DFT results

Task: estimate the PBEsol result for WFe2 Laves phase (remark: doubtful).
Answer: density of states N(E) averaged over approximately E_F ± 0.4 eV 1.178 states/eV per atom, DOS spin polarization near E_F 6.10 % and maximum site-projected spin moment 0.992 μB

Q: What does PBE give for Mg2CdHg3O6 (No. 156) (remark: doubtful)?
A: The density of states N(E) averaged over approximately E_F ± 0.4 eV is 0.069 states/eV per atom.

Task: estimate the PBEsol result for Ru2PtAg (P3m1) (-1.5% biaxial strain in the (0001) plane).
Answer: density of states N(E) averaged over approximately E_F ± 0.4 eV 0.668 states/eV per atom and mean in-plane stress (negative in compression) -8.800 GPa

Q: What does rev-vdW-DF2 give for PbSiCSn (No. 156)?
A: The density of states N(E) averaged over approximately E_F ± 0.4 eV is 0.341 states/eV per atom.

Q: What does PBEsol give for Mn3InC (No. 221) (↑↓↑↓ spin stacking of (111) planes)?
A: The density of states N(E) averaged over approximately E_F ± 0.4 eV is 0.907 states/eV per atom, the maximum site-projected spin moment is 1.677 μB and the E − E_FM (FM-initialized reference) is 11.46 meV per Mn atom.

Q: What does LDA give for VSn3S8 (No. 10) (ε = +1.5% along [100], all other strain components zero)?
A: The density of states N(E) averaged over approximately E_F ± 0.4 eV is 0.357 states/eV per atom, the DOS spin polarization near E_F is 36.41 % and the maximum site-projected spin moment is 0.698 μB.

Task: estimate the PBE+D3(BJ) result for Mo3ReS8 (No. 44) ((010) biaxial strain, ε_∥ = -1.5%, ε_⊥ = 0).
Answer: density of states N(E) averaged over approximately E_F ± 0.4 eV 0.231 states/eV per atom, strain energy 6.148 meV/atom and mean in-plane stress (negative in compression) -3.781 GPa

Q: What does PBE give for Pb3Zn3S2Se4 (P4mm) (remark: doubtful)?
A: The density of states N(E) averaged over approximately E_F ± 0.4 eV is 0.132 states/eV per atom.

Task: estimate the PBEsol result for Fe7PtMnNi5 (P4mm) (remark: doubtful).
Answer: density of states N(E) averaged over approximately E_F ± 0.4 eV 0.905 states/eV per atom, DOS spin polarization near E_F -24.23 % and maximum site-projected spin moment 2.602 μB

Task: estimate the PBEsol result for Pb9Si7 (No. 8) (in the Sn9Si7 lattice).
Answer: density of states N(E) averaged over approximately E_F ± 0.4 eV 0.472 states/eV per atom

Task: estimate the PBEsol result for Mo9PtNiCu (No. 99) (biaxially strained by +1.6% in the (001) plane).
Answer: density of states N(E) averaged over approximately E_F ± 0.4 eV 0.787 states/eV per atom, strain energy 4.259 meV/atom and mean in-plane stress (negative in compression) 2.603 GPa

Q: What does PBEsol give for WTi3O8 (No. 21) (biaxially strained by -3% in the (010) plane) (remark: doubtful: the average over energy may be far from the value at the Fermi level itself, and can even change the other way)?
A: The density of states N(E) averaged over approximately E_F ± 0.4 eV is 0.513 states/eV per atom and the DOS spin polarization near E_F is 44.74 %.

Q: What does LAK give for Si3Sb4 (No. 227) (remark: doubtful)?
A: The density of states N(E) averaged over approximately E_F ± 0.4 eV is 0.538 states/eV per atom.

Task: estimate the PBE result for Ta6AsP5 (P-62m) (+3% uniaxial strain along [0001], other dimensions held).
Answer: density of states N(E) averaged over approximately E_F ± 0.4 eV 0.320 states/eV per atom

Q: What does WC give for Be12Zr (No. 139)?
A: The density of states N(E) averaged over approximately E_F ± 0.4 eV is 0.188 states/eV per atom.

Task: estimate the r2SCAN result for ordered W0.375Mo0.625N (No. 164) (biaxially strained by -2% in the (0001) plane).
Answer: density of states N(E) averaged over approximately E_F ± 0.4 eV 0.346 states/eV per atom and mean in-plane stress (negative in compression) -16.89 GPa